formula; symmetry; system; functional; remark; result
monoclinic Fe2GaAs; P2_1; +1% (001) biaxial strain; MACE-MPA-0 (machine-learned potential); -; "total energy per atom referenced to zero strain 1.454 meV/atom; average in-plane stress (tensile positive) 1.799 GPa"
rhombohedral MnFeCo3Ni3; R-3m; (0001) biaxial strain, ε∥ = +1.5%, ε⊥ = 0; PBEsol; doubtful; total energy per atom referenced to zero strain 6.909 meV/atom
w-BN; P63mc; -2% biaxial strain in the (10-10) plane; PBE; -; "total energy per atom referenced to zero strain 15.85 meV/atom; average in-plane stress (tensile positive) -21.77 GPa"
rhombohedral ordered In0.5Al0.5P0.5Sb0.5; R3m; +4.5% (0001) biaxial strain; SevenNet-0 (machine-learned potential); -; "total energy per atom referenced to zero strain 22.82 meV/atom; average in-plane stress (tensile positive) 2.838 GPa"